Computed values

FePtNi<sub>14</sub> (Amm2, #38), -2.25% biaxial strain in (100), no Poisson relaxation; HISS; average DOS within approximately ±0.4 eV of the Fermi level: 0.201 states/eV per atom; spin polarization around the Fermi energy: 2.88 %; maximum site-projected spin moment: 3.346 μ_B
Pd<sub>9</sub>AgBi<sub>2</sub> (P4/mmm, #123); HSE; average DOS within approximately ±0.4 eV of the Fermi level: 0.374 states/eV per atom
ZrMoN<sub>2</sub> (P-6, #174); TPSS; average DOS within approximately ±0.4 eV of the Fermi level: 0.214 states/eV per atom
V<sub>3</sub>MnGa<sub>2</sub>C<sub>2</sub> (P-3m1, #164), ordered P-3m1 structure with 0% unlike-atom pairs; r²SCAN; average DOS within approximately ±0.4 eV of the Fermi level: 0.524 states/eV per atom; spin polarization around the Fermi energy: -9.17 %; maximum site-projected spin moment: 2.675 μ_B; ΔE vs. P3m1 order: -6.233 meV per atom
NpPd<sub>2</sub>Si<sub>2</sub> (I4/mmm, #139); WC; average DOS within approximately ±0.4 eV of the Fermi level: 1.601 states/eV per atom; maximum site-projected spin moment: 3.430 μ_B
MnB<sub>4</sub> (Immm, #71), UUD spin structure; WC; average DOS within approximately ±0.4 eV of the Fermi level: 0.174 states/eV per atom; spin polarization around the Fermi energy: 0.91 %; maximum site-projected spin moment: 0.602 μ_B
Ni<sub>4</sub>Co<sub>4</sub>Si<sub>3</sub>Ge (Pm, #6), constrained to the Pt<sub>4</sub>Co<sub>4</sub>Si<sub>3</sub>Ge lattice; HSE; average DOS within approximately ±0.4 eV of the Fermi level: 0.306 states/eV per atom; spin polarization around the Fermi energy: -6.46 %; maximum site-projected spin moment: 1.861 μ_B
Li<sub>2</sub>WF<sub>6</sub> (P312, #149); r²SCAN (remark: doubtful: the average over energy may be far from the value at the Fermi level itself, and can even change the other way); average DOS within approximately ±0.4 eV of the Fermi level: 0.843 states/eV per atom
CrPt<sub>12</sub>Zn<sub>3</sub> (P4/mmm, #123); GGA-PBEsol; average DOS within approximately ±0.4 eV of the Fermi level: 0.812 states/eV per atom; spin polarization around the Fermi energy: 16.38 %; maximum site-projected spin moment: 2.191 μ_B
Cu2ZnSnS4 (Ama2), +2.4% uniaxial strain along [100]; GGA-PBEsol; average DOS within approximately ±0.4 eV of the Fermi level: 0.303 states/eV per atom; energy difference ΔE with respect to the unstrained lattice: 2.100 meV per atom; σ (uniaxial, tension positive): 1.390 GPa
Ca<sub>2</sub>CrO<sub>4</sub> (I4/mmm, #139), without spin polarization; GGA-PBEsol; average DOS within approximately ±0.4 eV of the Fermi level: 0.468 states/eV per atom; E − E(FM start): 240.2 meV per Cr atom
Ti<sub>4</sub>S<sub>5</sub>Se<sub>2</sub>Te (P3m1, #156), constrained to the Mo<sub>4</sub>S<sub>5</sub>Se<sub>2</sub>Te lattice; TASK; average DOS within approximately ±0.4 eV of the Fermi level: 0.393 states/eV per atom; spin polarization around the Fermi energy: 28.27 %; maximum site-projected spin moment: 0.710 μ_B